DFT results

Q: What does DFT-PBE give for zinc-blende gallium antimonide [No. 216] (uniaxial [111] strain of +3%)?
A: The volume per atom is 30.5 Å³ per atom.

Q: What does EAM (force field) give for PdAu [No. 129]?
A: The volume per atom is 15.9 Å³ per atom.

Task: estimate the HSE06@PBE result for Li2NbSbO6 [R3] (R3 order with 54% unlike pairs).
Answer: computed energy gap 5.16 eV

Q: What does DFT (LDA) give for SnSi5Ge6 [No. 25]?
A: The volume per atom is 21.6 Å³ per atom.

Task: estimate the PET-OMat-S+D3(BJ) (machine-learned potential) result for InGaSeTe [No. 156] (shear strain of +5.4% between the [11-20] and [1-100] directions).
Answer: ΔE vs. the undeformed cell 5.963 meV per atom and σ_shear 1.202 GPa

Q: What does DFT (LDA) give for 10H-zinc sulphide [No. 186]?
A: The harmonic mean of the directional hole effective masses is 0.392 m_e.
In the lab, ZnS (phase not stated) shows a hole mass of 0.59 m_e.

Q: What does DFT-PBE give for VWCN [No. 156] (with the lattice vectors of NbWCN)?
A: The N(E) within ~0.2 eV of EF is 0.188 states/eV per atom and the Fermi-surface average of vF is 2.517 10⁵ m/s.

Q: What does optB86b-vdW give for ReGe2 [No. 139]?
A: The lowest ω_opt(Γ) (< 0 if imaginary) is 143.1 cm^-1.

Task: estimate the DFT-PBEsol result for MoCo3 [No. 221] (with the lattice vectors of TaCo3).
Answer: N(E) within ~0.2 eV of EF 0.834 states/eV per atom, Fermi-surface average of vF 2.361 10⁵ m/s, spin polarization P close to the Fermi level -8.65 % and max. atomic spin moment ms 0.269 μ_B

Task: estimate the DFT-PBEsol result for HfTiSi4 [No. 38] (uniaxial [100] strain of +2.4%).
Answer: volume per atom 15.1 Å³ per atom

Q: What does DFT-PBEsol give for SnGe5N8 [No. 82]?
A: The volume per atom is 11.9 Å³ per atom.

Q: What does DFT-HSE06 give for a sheet of Sn6MgZnO8?
A: The computed smallest direct gap is 3.657 eV.